DFT results

formula; symmetry; system; theory; magnetic moment magnitude averaged over atoms [Bohr magnetons]; max. abs. site magnetic moment [Bohr magnetons]
Ni₃Si; Pm3̄m, #221; randomly distributed Si vacancies, starting from ferromagnetic order, with defects on 23% of silicon positions, or 5.8 out of 100 sites in the crystal; PBEsol; 0.16; 0.65